With RPBE//r2SCAN+rVV10, we obtain for the reaction SiMe3(OMe) → C4H11OSi* + H* (by C-H scission, with the H going to the surface's N; SiMe3(OMe) = methoxytrimethylsilane) on TiN(100) (clean surface) (simulation cell cross-section 1.16 nm²) (remark: not checked against measurements) a reaction energy to the adsorbed products, relative to the separated reactants of 1.40 eV.
With rev-vdW-DF2, we obtain for the reaction CH2CHC* + O* → CHCHC* + OH* on the Rh(111) surface (remark: not checked against measurements) a reaction energy at infinite separation of the adsorbed species of 0.31 eV.